{"formula": "net deposition reaction Mo(PF3)6 (g) + 2 SiH2I2 (g) -> MoSi2 (s) + 6 PF3 (g) + 4 HI (g)", "xc": "rev-vdW-DF2", "remark": "this method missed its lab check, putting depositions too far uphill", "reaction energy (electronic) [eV]": 3.91, "ΔG_rxn (200 °C, each gas at 1 bar) [eV]": -1.67, "ΔG_rxn (300 °C, each gas at 1 bar) [eV]": -2.71, "ΔG_rxn (400 °C, each gas at 1 bar) [eV]": -3.73}
{"formula": "reaction 2 RuCl4(g) + 7/3 Si3H8(g) → Ru2Si3(s) + 4 SiCl2(g) + 28/3 H2(g)", "xc": "optB88-vdW//rev-vdW-DF2", "remark": "this method missed its lab check, putting depositions too far uphill", "reaction energy (electronic) [eV]": -7.84, "ΔG_rxn (200 °C, each gas at 1 bar) [eV]": -13.07, "ΔG_rxn (300 °C, each gas at 1 bar) [eV]": -14.04, "ΔG_rxn (400 °C, each gas at 1 bar) [eV]": -15.02}
{"formula": "the reaction Mo(PhEt)2(g) + 16 H2O(g) → Mo(s) + 16 CO(g) + 26 H2(g)", "case": "PhEt: ethylbenzene", "xc": "r2SCAN+rVV10//rev-vdW-DF2", "remark": "this method missed its lab check, putting depositions too far uphill", "reaction energy (electronic) [eV]": 30.65, "ΔG_rxn (200 °C, each gas at 1 bar) [eV]": 9.16, "ΔG_rxn (300 °C, each gas at 1 bar) [eV]": 5.85, "ΔG_rxn (400 °C, each gas at 1 bar) [eV]": 2.49}
{"formula": "reaction TaCl5(g) + 2 SiCl4(g) + 13/2 H2(g) → TaSi2(s) + 13 HCl(g)", "xc": "rev-vdW-DF2", "remark": "this method missed its lab check, putting depositions too far uphill", "reaction energy (electronic) [eV]": 8.48, "ΔG_rxn (200 °C, each gas at 1 bar) [eV]": 5.86, "ΔG_rxn (300 °C, each gas at 1 bar) [eV]": 5.31, "ΔG_rxn (400 °C, each gas at 1 bar) [eV]": 4.76}
{"formula": "the reaction Co(Me-amd)2(g) + Al(CH3)3(g) → CoAl(s) + 2 CH3CN(g) + 5/2 C2H4(g) + 2 HCN(g) + 9/2 H2(g)", "case": "Me-amd: N,N'-dimethylacetamidinate", "xc": "RPBE//rev-vdW-DF2", "remark": "this method missed its lab check, putting depositions too far uphill", "reaction energy (electronic) [eV]": 3.97, "ΔG_rxn (200 °C, each gas at 1 bar) [eV]": -2.75, "ΔG_rxn (300 °C, each gas at 1 bar) [eV]": -3.90, "ΔG_rxn (400 °C, each gas at 1 bar) [eV]": -5.05}
{"formula": "the reaction Sc(N(CH3)2)3(g) + 3/2 [AlCl3]2(g) + 3 H2(g) → Al3Sc(s) + 3 HCN(g) + 3 CH4(g) + 9 HCl(g)", "xc": "rev-vdW-DF2", "remark": "this method missed its lab check, putting depositions too far uphill", "reaction energy (electronic) [eV]": 13.84, "ΔG_rxn (200 °C, each gas at 1 bar) [eV]": 6.69, "ΔG_rxn (300 °C, each gas at 1 bar) [eV]": 5.35, "ΔG_rxn (400 °C, each gas at 1 bar) [eV]": 4.03}
{"formula": "reaction 28 TiAl(s) + Al(C2H5)3(g) → 29/2 TiAl2(s) + 15/2 TiH2(s) + 6 TiC(s)", "xc": "r2SCAN+rVV10//rev-vdW-DF2", "remark": "this method missed its lab check, putting depositions too far uphill", "reaction energy (electronic) [eV]": -18.50, "ΔG_rxn (200 °C, each gas at 1 bar) [eV]": -17.09, "ΔG_rxn (300 °C, each gas at 1 bar) [eV]": -16.57, "ΔG_rxn (400 °C, each gas at 1 bar) [eV]": -16.07}
{"formula": "reaction Ni(CO)4(g) + Al(CH3)3(g) → NiAl(s) + 3/2 C2H6(g) + 4 CO(g)", "xc": "rev-vdW-DF2", "remark": "this method missed its lab check, putting depositions too far uphill", "reaction energy (electronic) [eV]": 0.59, "ΔG_rxn (200 °C, each gas at 1 bar) [eV]": -1.39, "ΔG_rxn (300 °C, each gas at 1 bar) [eV]": -1.79, "ΔG_rxn (400 °C, each gas at 1 bar) [eV]": -2.18}
{"formula": "reaction Ir(acac)(CO)2(g) + 3 O3(g) → Ir(s) + 7 CO(g) + 7/2 H2(g) + 3 O2(g)", "case": "acac: acetylacetonate", "xc": "optB88-vdW//rev-vdW-DF2", "remark": "this method missed its lab check, putting depositions too far uphill", "reaction energy (electronic) [eV]": -2.14, "ΔG_rxn (200 °C, each gas at 1 bar) [eV]": -9.72, "ΔG_rxn (300 °C, each gas at 1 bar) [eV]": -11.07, "ΔG_rxn (400 °C, each gas at 1 bar) [eV]": -12.43}
{"formula": "reaction 3 Rh(CH2CHCH2)(CO)2(g) + 8 SiH3Cl(g) → Rh3Si4(s) + 3 CH3CHCH2(g) + 4 SiCl2(g) + 6 CO(g) + 21/2 H2(g)", "xc": "optB88-vdW//rev-vdW-DF2", "remark": "this method missed its lab check, putting depositions too far uphill", "reaction energy (electronic) [eV]": 2.13, "ΔG_rxn (200 °C, each gas at 1 bar) [eV]": -5.92, "ΔG_rxn (300 °C, each gas at 1 bar) [eV]": -7.47, "ΔG_rxn (400 °C, each gas at 1 bar) [eV]": -9.01}
{"formula": "reaction AlH3(N(CH3)3)(g) + 1/2 [RhCl3]2(g) → RhAl(s) + N(CH3)3(g) + 3 HCl(g)", "xc": "optB88-vdW//rev-vdW-DF2", "remark": "this method missed its lab check, putting depositions too far uphill", "reaction energy (electronic) [eV]": -3.42, "ΔG_rxn (200 °C, each gas at 1 bar) [eV]": -4.90, "ΔG_rxn (300 °C, each gas at 1 bar) [eV]": -5.19, "ΔG_rxn (400 °C, each gas at 1 bar) [eV]": -5.48}
{"formula": "the reaction TiCl4(g) + 3 SiH2Cl2(g) → TiSi(s) + 2 SiCl2(g) + 6 HCl(g)", "xc": "rev-vdW-DF2", "remark": "this method missed its lab check, putting depositions too far uphill", "reaction energy (electronic) [eV]": 7.42, "ΔG_rxn (200 °C, each gas at 1 bar) [eV]": 4.69, "ΔG_rxn (300 °C, each gas at 1 bar) [eV]": 4.16, "ΔG_rxn (400 °C, each gas at 1 bar) [eV]": 3.63}